First-principles data

non-crystalline In-Ga oxide of metal composition In:Ga = 1:5, O atom (bonded to 3 Ga; 3.26 Å from the defect) at an O vacancy holding one H (charge +1; as H on metal; the missing O was bonded to 3 Ga; nearest metals Ga at 1.8 Å, Ga at 1.8 Å, Ga at 2.2 Å, Ga at 3.5 Å and Ga at 3.9 Å) by DFT-r2SCAN (remark: such values missed their lab check; a learned potential made the glass) -> quadrupole coupling C_Q of ¹⁷O -4.56 MHz, field-gradient asymmetry η 0.29
2H-tungsten(IV) selenide [P6₃/mmc], K at the W position (K_W) by r²SCAN+rVV10 with HSE06 band edges (remark: such peaks were too low in GaN) -> emission peak if radiative (hole capture at charge -2) 0.84 eV
amorphous InGaZnO₄ generated with a cooling rate of 270 K/ps, In atom (neighbours O at 2.10, 2.17, 2.20, 2.23, 2.24 and 2.32 Å; nearest metal Zn at 2.96 Å; 2.81 Å from the defect) at interstitial H (charge +1; as a hydroxyl; nearest metals Zn at 2.4 Å, Zn at 2.5 Å, Ga at 2.6 Å, In at 2.8 Å and Zn at 2.8 Å) by r²SCAN ΔSCF (remark: not checked against measurements; a learned potential made the glass; includes a lasting rearrangement of the glass; without the cell's charged background, about 0.2 eV higher per unit of positive charge) -> core-level In 3d binding-energy shift (relative to its element's mean in the defect-free film) 0.17 eV
aluminium nitride, B at the Al position paired with Li at the Al position (B_Al–Li_Al), in its lowest form at each charge by DFT-r2SCAN (remark: not checked against measurements) -> lowest principal value of the elastic dipole (positive if it expands the crystal) (charge -1, Fermi level at the valence band top) -14.6 eV, middle principal value of the elastic dipole (positive if it expands the crystal) (charge -1, Fermi level at the valence band top) -5.7 eV, highest principal value of the elastic dipole (positive if it expands the crystal) (charge -1, Fermi level at the valence band top) -2.3 eV
rhombohedral lanthanum aluminium oxide, Mg at the Al position (Mg_Al), charge -1 by DFT-r2SCAN (remark: such values missed their lab check) -> initial-state O 1s binding-energy shift from the perfect crystal (mean over 6 atoms 2.0 Å from the defect's centre) -0.49 eV
bilayer of WSSe (S-W-Se from the bottom) on MoSSe (S-Mo-Se from the bottom) in AbA CbC stacking, sites lettered from the bottom, anions in capitals, strained to a common lattice by HSE06-D3(BJ) on r²SCAN+rVV10 geometries (remark: not checked against measurements; sensitive to the layer spacing, which this method didn't relax) -> energy relative to AbA BaB stacking 26.59 meV per unit cell
MoI₃ on Mo/N-terminated β-Mo₂N(001) by optB88-vdW//rev-vdW-DF2 (remark: the same calculation in rev-vdW-DF2 missed its lab check; some starts fell apart, so it may be short-lived) -> adsorption energy (negative if bound) -5.63 eV, formation energy (against Mo(s), HI(g) and H2(g)) -5.04 eV
hydroxylated β-Ga₂O₃(010) surface with 5.8 terminal and 5.8 bridging OH groups per nm², band of the bend of OH bonded to Ga (mixed with the bend of OH bonded to two Ga; the 4th highest in wavenumber of 4 such; 2 modes per cell), 1.4 nm² cell by r²SCAN+rVV10 (remark: such values missed their lab check in r2SCAN+rVV10; noisy force constants) -> harmonic wavenumber (intensity-weighted mean) 784 cm-1, harmonic wavenumber with D in place of H 586 cm-1
amorphous HfO2, reaction Hf-O + H2 → Hf-H + H-O of one molecule with one Hf-O bond, at one 2.17 Å bond picked as typical, with the attacked Hf bonded to 7 O, and the leaving O to 4 Hf at angles of 101°, 106° and 130° to the bond, before the molecule comes by r²SCAN+rVV10 (remark: a learned potential made the glass) -> Bader charge of the attacked Hf 2.66 e, Bader charge of the leaving O -1.31 e
gaseous MoCl4(PMe3)2 by ωB97M(2)//PBE0-D3(BJ) -> energy of the broken-symmetry singlet relative to the triplet 38.6 kJ/mol
oxygen at the coincidence interface joining Cu(111) to bcc Ta(110), one solute atom per 0.78 nm², matched at 14:10 surface cells, rotated by 10.2°, Ta strained by 3.1% and -2.7% by DFT-r2SCAN (remark: not checked against measurements; an idealized interface, with no sites tried inside the Ta; the conductor would break within itself first) -> free-surface segregation energy from an interstitial site in bulk Cu (negative if bound) (solute on the Ta fracture surface) -5.20 eV
O dangling bond (backed by three Hf) near the interface of amorphous HfO₂ on monolayer MoS₂, 1.8 Å into the amorphous HfO2 from interface 1, total charge 0, reaction: O-H + H′2 → O-H′ + HH′ by HSE06+D3(BJ) + transition-state theory with a kT/h prefactor (remark: one path at one site in one model; not checked against measurements) -> log10 of the zero-point-corrected forward rate per second (at 125 °C) 1.1, log10 of the zero-point-corrected forward rate per second (at 400 °C) 6.2, log10 of the zero-point-corrected reverse rate per second (at 125 °C) 2.4, log10 of the zero-point-corrected reverse rate per second (at 400 °C) 6.9
H_O in a-InGaO (In:Ga = 2:1), charge +1, with H bonded to Ga at 1.73 Å, In at 2.06 Å, In at 2.34 Å, and 2.60 Å from the nearest O by DFT-r2SCAN (remark: a learned potential made the glass; this method's wavenumbers just missed their lab check) -> highest harmonic wavenumber of H 1340 cm-1, Bader charge of H -0.50 e
aqueous reaction in which HCl breaks the Sn-O bond of the Sn(OH)₃-OSn(OH)₂CH₃ cluster (a model for a tin-oxo metal oxide resist), 3 further explicit waters, etchant at 1 mol/L, its parts already together, a path on which the metal first binds the new group by r²SCAN-D4/SMD//B3LYP-D4 (remark: this method missed its lab check; includes the metal's uptake of water; the metal may hold too few waters; forms with a further bridge, which can be much lower, were left out) -> Gibbs energy of the reactant complex relative to the separated reactants (25 °C) -57.7 kJ/mol, Gibbs energy of the first transition state relative to the separated reactants (Sn-Cl forms, 25 °C) -41.4 kJ/mol, Gibbs energy of the intermediate relative to the separated reactants (with the bond whole and a new group other than water on the metal, 25 °C) -93.3 kJ/mol, Gibbs energy of the second transition state relative to the separated reactants (Sn-O breaks, 25 °C) -62.5 kJ/mol, Gibbs energy of the product complex relative to the separated reactants (25 °C) -84.8 kJ/mol
wurtzite AlN containing 8.33 at.% erbium relative to total cations, stress-free, one quasi-random Al44Er4N48 cell by r²SCAN+rVV10 -> density 4.025 g/cm³, effective polar phonon frequency (perpendicular to c) 643 cm-1, effective polar phonon frequency (along c) 574 cm-1
amorphous In-Ga-Zn oxide (In:Ga:Zn = 1:1:2), Ga atom (neighbours O at 1.79, 1.84, 1.92 and 1.95 Å; nearest metal Zn at 2.73 Å; 2.45 Å from the defect) at interstitial H (charge +1; as a hydroxyl; nearest metals Ga at 2.5 Å, Zn at 2.6 Å, Zn at 2.6 Å, Ga at 2.7 Å and In at 2.7 Å) by LAK on r²SCAN geometries (remark: such values missed their lab check; a learned potential made the glass) -> quadrupole coupling C_Q of ⁷¹Ga -27.8 MHz, field-gradient asymmetry η 0.80
pristine wurtzite ZnO(101̄0), ligand transfer O* + NbCl5 → O-NbCl4* + Cl*, which hands Cl to a top Zn atom (originally bonded to 3 O), 1.34 nm² cell by transition-state theory on rev-vdW-DF2//r²SCAN+rVV10 (remark: not checked against measurements; a higher saddle may lie on the way) -> log10 of the rate constant of crossing the barrier in s⁻¹ (from the adsorbed state, 150 °C) 10.5, log10 of the rate constant of crossing the barrier in s⁻¹ (from the adsorbed state, 250 °C) 11.0, log10 of the rate constant of crossing the barrier in s⁻¹ (from the adsorbed state, 350 °C) 11.3
zirconium trialuminide [I4/mmm], Mg at the Al position (Mg_Al), the 4c Al site, D023 structure by RPBE + defect scattering theory (remark: not checked against measurements) -> residual resistivity in the dilute limit (averaged over directions) 2.69 μΩ cm per at.%
elemental silicon, substitutional Zn (Zn_Si), charge 0, spin 1, about C3v symmetry by DD-PBE0 on HSE06 geometries (remark: the ground state is unsure; sensitive to the k-mesh) -> net spin on all the Si atoms 1.79 electrons, net spin on all the Zn atoms 0.21 electrons
clean W(110) surface, reaction Ru(tmm)(CO)3 → C7H5O3Ru* + H* (by C-H scission; Ru(tmm)(CO)3 = tricarbonyl(trimethylenemethane)ruthenium) at a full inhibitor layer of ethanol (bound by EtOH → C2H5O* + ½ H2; 6.7 per nm²), 1.48 nm² cell by r²SCAN+rVV10 (remark: the inhibitors move aside, over an unknown barrier) -> Bader charge of the reacting C atom at the transition state -0.57 e, Bader charge of the reacting H atom at the transition state -0.20 e
IrI₃/Ir(111) by RPBE//rev-vdW-DF2 (remark: the same calculation in rev-vdW-DF2 missed its lab check) -> adsorption energy (negative if bound) -4.01 eV, formation energy (against Ir(s), HI(g) and H2(g)) -2.48 eV
zinc blende GaN with Ca on 25% of the cation sites and Ta on 12.5% of the cation sites, stress-free, one quasi-random Ga30Ca12Ta6N48 cell by DFT-r2SCAN (remark: not checked against measurements) -> energy relative to the wurtzite phase 43.2 meV per formula unit
non-crystalline In-Ga oxide of metal composition In:Ga = 3:1, O atom (bonded to 2 In and 1 Ga; 3.43 Å from the defect) at an O vacancy holding one H (charge +1; as H on metal; the missing O was bonded to 1 In and 2 Ga; nearest metals Ga at 2.1 Å, In at 2.3 Å, Ga at 2.7 Å, Ga at 3.3 Å and In at 3.5 Å) by DFT-r2SCAN (remark: not checked against measurements; a learned potential made the glass; without the cell's charged background, about 0.2 eV higher per unit of positive charge; with the core hole its sign may differ) -> initial-state O 1s binding-energy shift (relative to its element's mean in the defect-free film) -0.22 eV, initial-state O 1s binding-energy shift (relative to the same atom without the defect) 0.03 eV
RuAl(110) (clean surface), C atom (in CH3Si; bonded to 3 H and Si) of reacted SiMeCl3 (split into CH3Si (on Al and Ru) and 3 × Cl (on Al and Ru)), coverage 1.00 per nm² by r²SCAN ΔSCF on r²SCAN+rVV10 geometries (remark: its lab check passed, but had no case like this; other products may be lower) -> core-level C 1s binding energy (from the Fermi level, calibrated to one measured line) 284.29 eV